## Ta2Au [Fmmm]
r²SCAN results
calculated density: 17.62 g/cm^3
average nearest-neighbor distance: 2.820 Å
lattice constant a: 3.660 Å
cell parameter along the b axis: 4.290 Å
unit-cell parameter c: 13.41 Å
mean Au-site bond distance (CN = 12): 2.936 Å